According to DFT-PBEsol, Mg-doped polar orthorhombic (Pca2_1) Hf0.5Zr0.5O2 with Mg on 3.12% of cation sites, compensating vacancies on 1.56% and uncompensated vacancies on 3.12% of the O sites (zero external stress, one Zr16Hf15MgO61 SQS supercell, one domain, index 1 for the long axis and 3 for the polar axis, pointing along P relative to fluorite) (remark: not checked against measurements) has a piezoelectric tensor component e33 of -1.27 C/m², a piezoelectric tensor component e31 of -0.80 C/m², a piezoelectric tensor component e32 of -1.16 C/m², a piezoelectric tensor component e15 of 0.00 C/m² and a piezoelectric tensor component e24 of 0.94 C/m².

At the hybrid DFT (HSE06) level, an O vacancy close to the interface between Al2O3 and 4H-SiC(0001) (2.9 Å into the amorphous Al2O3 from interface 1, the Si face, (0001), of 4H-SiC against Al2O3, at a site bonded to 3 Al, Fermi level at the VBM of 4H-SiC, against O2 molecules) (remark: one site in one model; includes a wider rearrangement of the stack; not converged with the cell's size; a lower structure may be missing; not checked against measurements) shows a formation energy, charge state +2 of 2.54 eV.

According to r2SCAN+rVV10, one Cl2 molecule in amorphous organosilicate dielectric (SiCOH) averaging 0.67 methyl groups per silicon atom (simulated as Si27C18O45H54) (lowest-energy site in one cell, centered 1.96 Å from the nearest atom of the pristine glass, shortest contact Cl–H 2.74 Å) (remark: not checked against measurements; the glass is a bond-switching model; for the intact gas, which may also react with the glass) has an E_sol (vs. free gas, < 0 if bound) of -0.33 eV and a vibrational zero-point contribution to the solution energy E_sol of 0.03 eV.

According to r2SCAN-D4//PBE0-D3(BJ), the gas-phase reaction AlH2(nPr) → AlH + C3H8 (remark: not checked against measurements) has a reaction enthalpy at 298 K of 123.6 kJ mol⁻¹.

According to ωB97M(2)//PBE0-D3(BJ), the gas-phase reaction ZnH(nPr) → ZnH2 + propene (remark: not checked against measurements) has a reaction enthalpy at 298 K of 97.4 kJ mol⁻¹.

According to PBEsol on rescaled r2SCAN geometries, a free-standing 1.33 nm diameter [111] nanowire of RhAl (space group Pm-3m) (54 atoms per repeat, as Al27Rh27) (remark: not checked against measurements) has an energy per atom relative to the bulk crystal at 0 K of 0.589 eV per atom and an effective surface energy γ_eff at 0 K (excess energy per nominal area) of 2.38 J/m^2.

At the transition-state theory on PBEsol with r2SCAN+rVV10's prefactor level, one Co adatom on H/Si(100)-(2×1) with H–Si–Si–H dimers (remark: the same calculation in r2SCAN+rVV10 missed its lab check on barriers; it lies within the top layers, so is no ordinary adatom) shows a Γ_hop per path in the easiest direction at 25 °C of 3.8e-19 s⁻¹, a Γ_hop per path in the easiest direction at 100 °C of 8.5e-13 s⁻¹, a Γ_hop per path in the easiest direction at 250 °C of 1.5e-05 s⁻¹ and a Γ_hop per path in the easiest direction at 400 °C of 0.16 s⁻¹.

At the hybrid DFT (HSE06) level, a Si–vacancy defect pair (SiGa–VGa) in GaN (charge -1, spin 1/2, about C1 symmetry, nucleus: Si with 4 N at 1.69 to 1.81 Å, part of the defect, 5.15 Å from the atom with the most spin) shows a Voronoi atomic spin population ρ of 0.000 electrons.

According to rev-vdW-DF2, an adlayer of Cp on Ir(211) (1.82 nm² cell) (remark: a forced packing, past saturation) has an electron work function at a surface coverage of 4.4 nm⁻² of 3.94 eV, an average net Bader charge on each adsorbate at 4.4 nm^-2 of -0.26 e, an electron work function at a surface coverage of 4.9 nm⁻² of 4.17 eV and an average net Bader charge on each adsorbate at 4.9 nm^-2 of -0.24 e.

At the optB88-vdW//rev-vdW-DF2 level, Mo(cyclo[CCHCHCHCHCH]) adsorbed on Mo(321) precovered with 7.2 C per nm² (cell cross-section 1.11 nm^2) (remark: the same calculation in rev-vdW-DF2 missed its lab check on clean surfaces; the surface itself rearranges; the layer rearranges into a higher form than its reference, and a lower one may exist) shows a formation energy relative to Mo(s), CH4(g) and H2(g) of 4.49 eV and a weakening of adsorption relative to the clean surface (positive if weaker) of -0.30 eV.

At the transition-state theory on rev-vdW-DF2//r2SCAN+rVV10 level, the reaction OH* + EtOH → OEt* + H2O (EtOH = ethanol) on amorphous WO3, OH coverage 4.1 nm⁻² (native WOx model) (lateral cell area 1.46 nm², under 10 Pa of gas) (remark: this method missed its lab check on sticking probabilities; one patch of a glass that a learned potential made) shows an Arrhenius Ea of the reaction from the adsorbed state at 250 °C of 1.30 eV, a log10[k(250 °C)/s⁻¹] for the adsorbed precursor state reacting of 0.6, a log10 of the backward rate constant (s⁻¹) at 250 °C of 9.0 and a log10 of the reaction probability per surface collision at 250 °C of -9.8.

According to HSE06 on r2SCAN geometries, an O atom (bonded to 2 In, 1 Ga and 1 Zn at 1.84 to 2.35 Å) in InGaZnO4 (amorphous) (defect-free, melt-quenched sample 7) (remark: such values missed their lab check; a learned potential made the glass) has a NQCC C_Q for ¹⁷O of -2.74 MHz.

At the DFT (r2SCAN) level, Sn on Ga's site next to interstitial H in zinc-blende GaAs (space group F-43m) (charge 0, C3v symmetry, atom: the defect's H, with 1 Sn as neighbours) shows an on-site force constant along the stiffest axis (all other atoms fixed) of 7.77 eV/Å², an on-site force constant along the intermediate principal axis (all other atoms fixed) of 1.95 eV/Å², an on-site IFC (softest axis, other atoms fixed) of 1.95 eV/Å² and a harmonic ZPE(H) − ZPE(D) of 52 meV.

At the r2SCAN+rVV10 level, the coincidence interface of Rh(111) with TiN(001) (16:11 lattice match, 4.3° rotation, strains of 2.4% and -0.8% in TiN) (remark: not checked against measurements; an idealized interface) shows a work of cleavage in Rh, interfacial layer retained at the interface of 4.60 J/m^2.

According to DFT (r2SCAN), Cr at the coincidence interface of Cu(111) with β-Si3N4(0001) (one solute atom per 0.50 nm², matched at 9:1 surface cells, rotated by 0°, Si3N4 strained by -0.3% and -0.3%) (remark: not checked against measurements; an idealized interface, with no sites tried inside the Si3N4; the conductor would break within itself first; the fracture surfaces are metastable) has a fracture-surface segregation energy of a solute in Cu, from a bulk substitutional site to the Cu fracture surface, negative if bound of -0.19 eV.

According to RPBE ΔSCF on r2SCAN+rVV10 geometries, a Si atom (bonded to 3 C and Cl) of intact adsorbed SiMe3Cl on bare (111)-oriented copper surface (surface coverage 1.14 nm⁻²) (remark: not checked against measurements; the hole is probably overscreened in this small cell) has a Si 2p3/2 core-electron binding energy shift (ΔCEBE) from Si attached to 3 C and one Cl in an isolated Si(CH3)3Cl molecule after adding the work function of the surface without adsorbate of -0.78 eV.

At the RPBE level, ZrIr (space group Cmcm) shows a lattice parameter a of 3.4452 Å, a lattice constant b of 19.8764 Å and a c lattice constant of 4.3951 Å.

At the DFT (r2SCAN) level, an O atom (neighbours Zn at 2.00 Å (which has 4 O), In at 2.13 Å (5 O), In at 2.14 Å (6 O); H at 2.27 Å; 2.27 Å from the defect) at interstitial H (charge 0; as H on metal; nearest metals Zn at 1.9 Å, In at 2.1 Å, In at 2.4 Å, Zn at 2.8 Å and In at 3.3 Å) in In-Ga-Zn oxide (amorphous, 3:1:2 metal atomic ratio) (remark: a learned potential made the glass; the structure isn't a minimum in HSE06; this form is never the stable one in HSE06) shows a s-channel spin population in the atom's projector augmented-wave sphere of 0.005 electrons and a p-electron spin moment of the atom within its PAW sphere of 0.149 electrons.

According to DD-PBE0 on HSE06 geometries, a Cu substitutional on Si (CuSi) in quartz (SiO2) (space group P3_221, no. 154) (charge 0, spin 3/2, about C2 symmetry, nucleus: Si with 4 O at 1.61 to 1.63 Å, 3.11 Å from the atom with the most spin, mean of 2 alike, the lower in isotropic coupling's size of 2 such) has a Voronoi atomic spin population ρ of 0.006 electrons.

At the ωB97M(2)//PBE0-D3(BJ) level, gaseous Bi(OH) shows a relative energy of the broken-symmetry singlet (triplet = 0) of 26.4 kJ mol⁻¹.

According to PBEsol on r2SCAN geometries, slip by 1/3[1-100] on the (0001) plane in Ru (space group P6_3/mmc, no. 194) (2% in-plane biaxial compression) (remark: not checked against measurements) has an unstable stacking fault energy γ_usf with relaxation only normal to the slip plane of 1023 mJ/m² and a generalized stacking fault energy (GSFE) at the end of the slip path, relaxed only normal to the fault plane of 595 mJ/m².

According to ωB97M-V//ωB97X-D3(BJ), gaseous GeH2(NH2) (name: amidodihydridogermanium) (remark: not checked against measurements) has a vertical ionisation energy (VIE) of 7.78 eV, an adiabatic IP of 6.81 eV, an E(neutral) − E(anion) with both at the neutral equilibrium geometry of 0.62 eV, an EA (adiabatic) of 1.40 eV and a vertical detachment energy of the anion of 2.17 eV.

At the HSE06 on r2SCAN geometries level, an O atom (bonded to 1 In and 2 Ga; 1.43 Å from the defect) at an O vacancy holding two H (charge +2; as one H on metal and a hydroxyl; the missing O was bonded to 1 Ga and 3 Zn; nearest metals Zn at 1.8 Å, Zn at 1.9 Å, Zn at 2.1 Å, Ga at 2.4 Å and In at 3.4 Å) in In-Ga-Zn oxide (amorphous, 1:2:1 metal atomic ratio) (remark: such values missed their lab check; a learned potential made the glass) shows a NQCC C_Q for ¹⁷O of 4.63 MHz.

According to r2SCAN + Boltzmann transport with a constant relaxation time, NiGa5 (space group I4/mcm, no. 140) (DFT-r2SCAN optimised crystal structure) (remark: this method missed its lab check on Hall coefficients for a constant mean free path; the mean Hall coefficient's sign depends on the scattering that is assumed; so anisotropic that a polycrystal's value can lie far from the mean) has a 295 K ordinary Hall coeff. (low field, B along a, − for electrons, + for holes) of 3.70 ×10⁻¹⁰ m³/C, an ordinary part of the weak-field Hall coefficient at 295 K for H//c (RH < 0 if electron-like) of 3.55 ×10⁻¹⁰ m³/C and an orientationally averaged weak-field ordinary Hall coefficient at 295 K of 3.65 ×10⁻¹⁰ m³/C.

According to r2SCAN ΔSCF, a Ga–F defect pair (Ga_In–F_i) in bixbyite In2O3 (space group Ia-3, no. 206) (charge -1, on the In site with 6 O at 2.18 Å, atom: F with 4 In at 2.19 to 2.56 Å and 6 O at 2.44 to 2.62 Å, part of the defect) (remark: such values missed their lab check, which had only other elements) has a F 1s BE shift referenced to the fluorine-on-oxygen defect with charge +1 of -2.06 eV, an initial-state term of ΔEB(F 1s) (reference: F on the O site, defect charge +1) of -2.23 eV and a F 1s XPS shift due to final-state effects (referenced to fluorine substituting for oxygen in the +1 charge state) of 0.17 eV.

According to DFT (r2SCAN), an In atom (bonded to 5 O at 2.07 to 2.31 Å) in In-Ga-Zn oxide (amorphous, 2:1:1 metal atomic ratio) (defect-free, melt-quenched sample 4) (remark: such values missed their lab check, which had only other elements; a learned potential made the glass) has a ¹¹⁵In quadrupolar coupling constant C_Q of -235 MHz and a quadrupolar asymmetry of 0.65.

According to PBEsol ΔSCF on r2SCAN+rVV10 geometries, a surface Ge atom (bonded to 3 Ge, and to O of the adsorbate; 0.7 Å below the adsorbate-free surface's top heavy atom) beside intact adsorbed MeOH on clean Ge(100)-p(2×2) with buckled dimers (surface coverage 0.78 nm⁻²) (remark: a 3p hole stands in for the 3d one) has a Ge 3d5/2 core ionization energy (relative to the vacuum level of the surface with no adsorbate, calibrated using one experimental peak) of 34.27 eV and a Ge 3d5/2 CLS relative to the substrate component of 0.45 eV.

According to PBE0-D3(BJ)//ωB97X-D3(BJ), the gas-phase dissociation InMe(SiH3) → In(SiH3) + CH3 (remark: not checked against measurements) has an energy required to break the bond at T = 0 K of 1.27 eV.

At the DFT (r2SCAN) level, an O atom (bonded to 3 Ga; 2.73 Å from the defect) at an O vacancy holding one H (charge -1; as H on metal; the missing O was bonded to 1 In and 2 Ga; nearest metals Ga at 1.9 Å, Ga at 2.0 Å, In at 2.2 Å, In at 3.1 Å and Ga at 3.2 Å) in amorphous In-Ga mixed oxide with a molar In-to-Ga ratio of 1:1 (remark: such values missed their lab check; a learned potential made the glass; it may ionize in a larger cell; metals trap two of the electrons, and in HSE06 such forms are almost never as stable as charge +1) shows a NQCC C_Q for ¹⁷O of 4.33 MHz and a quadrupolar asymmetry of 0.43.

At the PBEsol + dilute-defect thermodynamics level, an Al-on-Ca antisite (AlCa) in Al2Ca (space group Fd-3m, no. 227) (remark: not checked against measurements) shows an effective defect formation energy in the stoichiometric compound at low temperature of 1.32 eV.

At the DFT-PBEsol level, Ca-Si co-doped wurtzite Al0.67Sc0.33N with 4.17% Ca and 4.17% Si on the cation sites (zero stress, single Al28Sc16Si2Ca2N48 SQS, homogeneous polarization switching via the nonpolar h-BN-like phase) (remark: the same calculation in r2SCAN+rVV10 missed its lab check; real films switch at far lower fields) shows a forward intrinsic coercive field (maximum-slope estimate from the switching path) of 10.1 MV/cm and an ideal coercive field from the steepest point of the switching energy profile, backward of 9.9 MV/cm.

At the r2SCAN with semicore states level, a Zn atom (bonded to 4 O at 1.93 to 2.04 Å) in amorphous Ga-Zn mixed oxide with a molar Ga-to-Zn ratio of 1:2 (defect-free, melt-quenched sample 2) (remark: such values missed their lab check; a learned potential made the glass) shows a nuclear quadrupole coupling constant C_Q of ⁶⁷Zn of -11.3 MHz.